r²SCAN+DMFT at 600 K with a fixed double counting gives NbMoC [Fdd2] a minimum of the magnetic-ion character at the VBM and at the CBM (DMFT, 0 if gapless or if the gap is set by a wide band) of 0.00 %.